A Si–Li defect pair (Si_Ga–Li_Ga) in β-gallium oxide (C2/m) (charge +1, spin 1, on the Ga site with 4 O at a mean 1.84 Å and the Ga site with 4 O at a mean 1.84 Å, about C1 symmetry, nucleus: Ga with 6 O at 1.91 to 2.09 Å, 2.0 Å from the atom with the most spin) was studied in HSE06, where its Voronoi spin population of the atom equals -0.007 electrons, its N_s↑ − N_s↓ in the atom's PAW sphere equals -0.004 electrons and its p-orbital spin population in the atom's PAW sphere equals -0.007 electrons.
An O atom (bonded to 3 Ga; to 2 Ga and 1 Zn without the defect; 3.24 Å from the defect) at an O vacancy (charge +2; the missing O was bonded to 3 Ga; nearest metals Ga at 2.1 Å, Ga at 2.6 Å, Ga at 2.7 Å, Ga at 2.9 Å and Ga at 3.8 Å) in gallium zinc oxide (amorphous, 5 Ga per 1 Zn) was studied in r²SCAN (remark: not checked against measurements; a learned potential made the glass; includes a lasting rearrangement of the glass; without the cell's charged background, about 0.2 eV higher per unit of positive charge; with the core hole its sign may differ), where its initial-state ΔBE(O 1s) vs. the O mean in the defect-free film equals -0.06 eV and its defect-induced initial-state shift in the O 1s binding energy of the same atom equals 0.24 eV.
Within r2SCAN-D4/SMD//B3LYP-D4, the aqueous cleavage of the Si-N bond of Si(NH2)(OH)2-N(SiH3)2 (a cluster model of silicon nitride) by H3PO4 with H3O⁺ (3 further explicit waters, etchant at 1 mol/L, its parts already together, associative path) (remark: this method missed its lab check; the change with temperature is unreliable; probably overstates the barrier, as another protonated group would leave first; ωB97M-V's Si-N barriers are far below those from measured etch rates) is found to have a log10 of the per-bond transition state theory rate in s⁻¹ at 80 °C with 1 M preformed etchant complex of 7.7 and a log10 of the per-bond transition state theory rate in s⁻¹ at 160 °C with 1 M preformed etchant complex of 8.2.
Within HSE06, C on O's site next to Ca on Al's site in alpha-Al2O3 (R-3c) (in its lowest form at each charge) (remark: not checked against measurements) is found to have a relaxation volume at charge -1, Fermi level at the top of the valence band of 17.8 Å^3 and a relaxation volume in charge state -1 with the Fermi level at the conduction band minimum of 9.6 Å^3.
diffusion of the interstitial Cu along the Σ5 (210)[001] symmetric tilt grain boundary in rock-salt ZrN was studied in RPBE (remark: not checked against measurements), where its segregation energy relative to the same defect in bulk ZrN (negative = favourable) equals -7.11 eV.
the reaction CH* → C* + H* on Si-terminated tetragonal WSi2(112) precovered with 4.8 Cl per nm² (A = 1.24 nm²) was studied in r2SCAN+rVV10//rev-vdW-DF2 (remark: the same calculation in rev-vdW-DF2 missed its lab check on clean surfaces' barriers; the surface itself rearranges), where its activation energy from the adsorbed reactant equals 1.94 eV, its transition-state energy relative to the separately adsorbed products equals 0.68 eV and its transition-state energy relative to that on the clean surface, both referenced to the gas phase equals 0.01 eV.
Within rev-vdW-DF2, Ru(cyclo[CH2CHCHCHCHCH])(CO)3 adsorbed on Ru(10-15) precovered with 5.9 CO per nm² (A = 1.69 nm²) (remark: this method missed its lab check on clean surfaces; an adsorbate's ring lies on the surface, and has nearly left its metal; an adsorbed state may be short-lived) is found to have a ΔE_f [Ru(s), CH₄(g), H₂O(g), H₂(g) reference] of 7.85 eV and a change in adsorption energy relative to the clean surface (positive = weaker binding) of 0.44 eV.
Within r²SCAN, the Mn_Co-H_i pair in cobalt (Fm-3m) (separated by 3.95 Å, 1 host atom adjacent to both, 6 Co around H, 108-site supercell) is found to have a relaxation volume change ΔV_rel on pairing of 0.0 Å^3, a maximum host-atom displacement of 0.05 Å, a Mn Bader charge of 0.49 e, a shortest Mn-Co interatomic distance of 2.50 Å, a Mn off-site displacement of 0.01 Å and a H Bader charge of -0.33 e.
Within r²SCAN, a vacancy of O next to a vacancy of Zr in HfZrO4 (Pc) (on the O site with 2 Hf + 2 Zr neighbours at a mean 2.19 Å, net spin 0 μB at charge +2 and 1 μB at charge +1, in a metastable form at charge +1) (remark: a lower electronic state was found; one vibration describes it poorly; such values missed their lab check) is found to have a Huang–Rhys S of the final charge state +2 after a vertical transition at the geometry of charge state +1 of 21, an effective harmonic phonon energy of the q = +2 potential energy curve in the +2/+1 configuration coordinate diagram of 71 meV and an effective harmonic phonon energy of the q = +1 potential energy curve in the +2/+1 configuration coordinate diagram of 30 meV.
Within HSE06 on r2SCAN+rVV10 geometries, a 4-layer stack of GaS in AbbA CaaC AbbA BaaB stacking (sites lettered from the bottom, anions in capitals) (remark: not checked against measurements) is found to have a computed E_g of 2.55 eV.
Within rev-vdW-DF2, Ge on 1L 1T-SnS₂ (one adsorbed atom) (remark: not checked against measurements) is found to have an E_b of the adatom relative to the free atom (negative = bound) of -2.956 eV.
An In atom (bonded to 6 O; 3.85 Å from the defect) at an O vacancy holding two H (charge 0; as two H on metals; the missing O was bonded to 1 In, 1 Ga and 1 Zn; nearest metals Ga at 1.8 Å, Zn at 1.9 Å, In at 2.2 Å, Ga at 3.2 Å and Ga at 3.5 Å) in a-InGaZnO (In:Ga:Zn = 3:2:1) was studied in LAK on r2SCAN geometries (remark: such values missed their lab check, which had only other elements; a learned potential made the glass), where its quadrupole coupling constant C_Q of ¹¹⁵In equals 161 MHz.
the gas-phase formation of MoO₂(CH₃O)₂ and HBr from MoO₂(CH₃O)Br and CH₃OH by protonolysis was studied in transition-state theory with Eckart tunneling on r2SCAN-D4//ωB97X-D3(BJ) (remark: the same calculation in ωB97M-V missed its lab check on rates), where its base-10 logarithm of the limiting high-pressure rate constant k_∞ in cm³ molecule⁻¹ s⁻¹ at 100 °C equals -17.1, its base-10 logarithm of the limiting high-pressure rate constant k_∞ in cm³ molecule⁻¹ s⁻¹ at 200 °C equals -16.6, its base-10 logarithm of the limiting high-pressure rate constant k_∞ in cm³ molecule⁻¹ s⁻¹ at 300 °C equals -16.3 and its base-10 logarithm of the limiting high-pressure rate constant k_∞ in cm³ molecule⁻¹ s⁻¹ at 400 °C equals -16.0.
Within r2SCAN molecular dynamics, the recoil ejection of Mo from the surface of Mo(110) with 0.5 ML O in threefold hollows, (2×1) (surface-normal outward recoil, E_r = 11.75 eV, Mo with 10 Mo-Mo / 2 Mo-O bonds to the surface, 1.12 Å below the topmost atom, lateral cell 1.12 nm², 0 K, one trajectory) is found to have a m(Mo) within the atomic spheres at t = 104.78 fs of 4.31 Bohr magnetons, a m(Mo) within the atomic spheres at t = 131.78 fs of 4.40 Bohr magnetons, a m(Mo) within the atomic spheres at t = 164.77 fs of 4.46 Bohr magnetons and a m(Mo) within the atomic spheres at t = 203.77 fs of 4.54 Bohr magnetons.
Within ωB97M-V/SMD//B3LYP-D4, the intermediate in the aqueous cleavage of the Ge-O bond of Ge(OH)3-OSiH3 (a cluster model of SiGe's oxide) by OH⁻ (no further explicit waters, etchant at 1 mol/L, associative path; at this point: adduct) is found to have a Wiberg bond order between the central Ge and the leaving O of 0.53, a q_IAO(central Ge) of 1.71 e and an IAO charge q(O) of the leaving atom of -1.03 e.
Within RPBE//rev-vdW-DF2, Ti(cyclo[CCHCHCHCH])Cp adsorbed on Si/Ti-terminated C54-TiSi2(131) (axes a < b < c) (remark: the same calculation in rev-vdW-DF2 missed its lab check; an adsorbate's ring lies on the surface, and has nearly left its metal) is found to have a formation energy, ΔE_form, using solid Ti, CH₄ gas and H₂ gas as references of 10.74 eV.
A gain peak (mostly the bend of OH bonded to Si) in the infrared difference spectrum (after less before, reacting groups only, field normal to the surface, 20 cm-1 line width) of the step O-H* + Hf(NMe2)4 → O-Hf(NMe2)3* + HNMe2 on OH/4H-SiC(0001) (1 ML, Si on-top sites) (simulation cell of 1.0 nm²) was studied in r2SCAN+rVV10 (remark: an idealized termination; the product may have lower forms), where its harmonic vibrational frequency equals 1224 cm^-1.
Within harmonic transition-state theory on RPBE//rev-vdW-DF2, Ni(PF₃)₄* → Ni(PF₃)₃* + PF₃* on CH₃-precovered (2.4 nm⁻²) Al/Ni-terminated NiAl(110) (A = 1.64 nm²) (remark: may be too fast, as any rise to the separated fragments isn't counted) is found to have a log10 of the reactive sticking coefficient at 300 °C, neglecting site blocking by the layer of -19.7.
Within transition-state theory with Eckart tunneling on ωB97M-V//ωB97X-D3(BJ), the gas-phase protolysis Ti(N(CH3)2)2Cl2 + HI → Ti(N(CH3)2)Cl2I + HN(CH3)2 (remark: this method missed its lab check on rates; overstated, as the saddle lies below the reactants) is found to have a base-10 logarithm of the limiting high-pressure rate constant k_∞ in cm³ molecule⁻¹ s⁻¹ at 100 °C of -12.6, a base-10 logarithm of the limiting high-pressure rate constant k_∞ in cm³ molecule⁻¹ s⁻¹ at 200 °C of -12.8, a base-10 logarithm of the limiting high-pressure rate constant k_∞ in cm³ molecule⁻¹ s⁻¹ at 300 °C of -12.9 and a base-10 logarithm of the limiting high-pressure rate constant k_∞ in cm³ molecule⁻¹ s⁻¹ at 400 °C of -13.0.
A P–Fe defect pair (P_N–Fe_Ga) in alpha-gallium nitride (most stable configuration of each charge state) was studied in r²SCAN (remark: not checked against measurements), where its (0/-) CTL above the VBM equals 2.28 eV, its d(E_T − E_V)/dp, 0/-1 level equals 5 meV/GPa and its rate of change with pressure of E_C − E_T for the (0/-1) level equals 31 meV/GPa.
Within r²SCAN, an O atom (bonded to 1 In and 2 Ga; 2.95 Å from the defect) at interstitial H (charge +1; as a hydroxyl; nearest metals Ga at 2.3 Å, In at 2.4 Å, Ga at 2.6 Å, In at 3.0 Å and In at 3.4 Å) in indium gallium oxide (amorphous, 2 In per 1 Ga) (remark: such values missed their lab check; a learned potential made the glass) is found to have a C_Q(¹⁷O) of 5.58 MHz and an electric field gradient asymmetry parameter of 0.79.
Within r²SCAN, Ta at the Σ9 (114)[1-10] symmetric tilt grain boundary in bcc W (substituting for W 2.1 Å from the boundary plane, one solute atom per 0.85 nm²) (remark: this method missed its lab check) is found to have a solute binding energy relative to a substitutional site in bulk W, negative if bound of 0.13 eV.
An In–Au defect pair (In_Si–Au_Si) in diamond cubic silicon (Fd-3m) (charge 0, spin 1, about C3v symmetry, nucleus: Si with 4 Si at 2.35 to 2.36 Å, 7.73 Å from the atom with the most spin, mean of 6 alike) was studied in HSE06 (remark: the ground state is unsure; the isotropic part lacks core polarization), where its ²⁹Si HFC A_xx (principal value of smallest magnitude) equals -1.79 MHz, its ²⁹Si A-tensor principal component of second-largest magnitude equals -1.91 MHz and its ²⁹Si HF tensor principal value A_ii (largest in magnitude) equals -4.56 MHz.
Within r2SCAN-D4/SMD//B3LYP-D4, the aqueous oxidation of the Si-Si bond of SiH2(NH2)-SiH3 (a cluster model of silicon-rich nitride) by peracetic acid (3 more waters included explicitly, 1 mol dm⁻³ etchant, oxidation proceeds stepwise) (remark: this method missed its lab check) is found to have a Gibbs free energy of the intermediate (adduct) relative to the separated reactants at 25 °C of -19.8 kJ/mol, a Gibbs free energy of TS2 relative to the free reactants at 25 °C (2 Si–O bonds form, Si–Si breaks and O–O breaks) of -17.0 kJ/mol and a Gibbs energy ΔG of the post-reactive complex relative to the reactants at infinite separation (25 °C) of -539.3 kJ/mol.
Within HSE06 on r2SCAN+rVV10 geometries, hexagonal 2H-WSe₂ (P63/mmc) with Se sites 2.08% occupied by Cl (6.7×10²⁰ dopants/cm³) (periodically doped bulk layered solid, neutral dopants, cell held at the pristine r2SCAN+rVV10 size and shape, no spin-orbit interaction) (remark: this method missed its lab check) is found to have a computed doping-induced band gap change between the host-like band edges of -0.035 eV.
Within r²SCAN, an O atom (bonded to 4 In at 2.13 to 2.45 Å) in a-InGaZnO (In:Ga:Zn = 10:1:1) (melt-quench model no. 6, without defects) (remark: such values missed their lab check; a learned potential made the glass) is found to have a C_Q(¹⁷O) of 2.32 MHz and an electric field gradient asymmetry parameter of 0.74.
Within r2SCAN+rVV10, a t-HfO₂ (101) slab in vacuum (P42/nmc, 6 cation layers) (indexed on a 3.6 × 3.6 × 5.2 Å cell, with 2 H2O taken up on each face, doped with 1 Al for Hf and 1 interstitial H per 45 Å² cell, dopants in the middle layers) (remark: not checked against measurements; the doped film is only metastable; sensitive to the arrangement of H; the k-mesh can miss a band edge) is found to have a surface ionization energy, face with the higher undoped-film vacuum level of 6.83 eV, an ionization potential, face with the lower vacuum level before doping of 6.55 eV, an EA, face with the higher undoped vacuum level of 2.26 eV, an EA on the side with the lower vacuum level before dopant incorporation of 1.98 eV and a computed E_g (counting any surface states) of 4.57 eV.
Within HISS, Cl substituting for N in wurtzite aluminum nitride (P6₃mc) (total magnetization (μB): 0 for q = 0, 1 for q = -1) (remark: such values missed their lab check) is found to have an E_rel (q = 0, from the q = -1 geometry) of 0.84 eV, a Huang–Rhys S of the final charge state 0 after a vertical transition at the geometry of charge state -1 of 15, an effective harmonic phonon energy of the q = 0 potential energy curve in the 0/-1 configuration coordinate diagram of 48 meV, an E_rel (q = -1, from the q = 0 geometry) of 0.77 eV, a Huang–Rhys S of the final charge state -1 after a vertical transition at the geometry of charge state 0 of 13 and an effective harmonic phonon energy of the q = -1 potential energy curve in the 0/-1 configuration coordinate diagram of 49 meV.
Within PBEsol on HSE06 geometries, a Ta–Sr defect pair (Ta_Zr–Sr_Zr) in m-zirconia (charge -2, spin 1/2, about C1 symmetry, nucleus: Zr with 7 O at 2.06 to 2.27 Å, 3.42 Å from the atom with the most spin) (remark: not checked against measurements) is found to have a quadrupole interaction constant eQV_zz/h for zirconium-91 of -22.4 MHz.
A Ti–C defect pair (Ti_Si–C_Si) in β-silicon nitride (net magnetization 1 μB (q = -1), 0 μB (q = -2), metastable geometry for q = -1) was studied in HSE06 (remark: the spin is unsure; a lower electronic state was found; such values missed their lab check), where its E_rel (q = -1, from the q = -2 geometry) equals 1.34 eV, its Huang–Rhys S of the final charge state -1 after a vertical transition at the geometry of charge state -2 equals 28, its effective harmonic phonon energy of the q = -1 potential energy curve in the -1/-2 configuration coordinate diagram equals 43 meV, its E_rel (q = -2, from the q = -1 geometry) equals 1.36 eV, its Huang–Rhys S of the final charge state -2 after a vertical transition at the geometry of charge state -1 equals 19 and its effective harmonic phonon energy of the q = -2 potential energy curve in the -1/-2 configuration coordinate diagram equals 64 meV.
Within r2SCAN+rVV10, molybdenum disulfide (P6₃/mmc) (2H structure, tensile strain applied along [10-10], other strain components free to relax) is found to have a lateral strain ε_lat normal to the plane containing the load axis and [-12-10] at 30% longitudinal tensile strain of -4.1 %.
An In atom (with a share of the trapped electrons; neighbours O at 2.10, 2.24, 2.28 and 2.46 Å; nearest metal Ga at 2.62 Å; 2.2 Å from the defect) at an O vacancy holding one H (charge -1; as H on metal; the missing O was bonded to 3 In and 1 Ga; nearest metals Ga at 1.8 Å, In at 2.2 Å, In at 2.4 Å, In at 2.5 Å and Ga at 3.4 Å) in a-InGaZnO (In:Ga:Zn = 2:1:2) was studied in r²SCAN (remark: a learned potential made the glass; it may ionize in a larger cell; metals trap two of the electrons, and in HSE06 such forms are almost never as stable as charge +1), where its Δn_s in the atomic sphere relative to the same atom without the defect equals 0.18.